Calculated properties

With r2SCAN meta-GGA, we obtain for CaAg2In in Fm-3m a density of electronic states g(E) within roughly 0.2 eV on either side of the Fermi level of 0.414 states/eV per atom and a Fermi-surface average of v$_{F}$ of 8.418 10⁵ m/s. With DFT-LDA, we obtain for SnZnSc (1 0 0) in Pnma, no. 62 (13.3 Å slab) a density of electronic states g(E) within roughly 0.2 eV on either side of the Fermi level of 0.572 states/eV per atom. With r2SCAN meta-GGA, we obtain for a (10-10) film of TaCrAlC (about 8 Å thick (on the ordered crystal's own axes), with Si for the outermost Al) a density of electronic states g(E) within roughly 0.2 eV on either side of the Fermi level of 0.535 states/eV per atom, a spin polarisation in the vicinity of the Fermi level of 11.60 % and a maximum spin magnetic moment on a single atom of 2.937 Bohr magnetons. Calculations on TiPo in P6$_{3}$/mmc, no. 194 with DFT-LDA yield a density of electronic states g(E) within roughly 0.2 eV on either side of the Fermi level of 0.818 states/eV per atom and a Fermi-surface average of v$_{F}$ of 1.977 10⁵ m/s.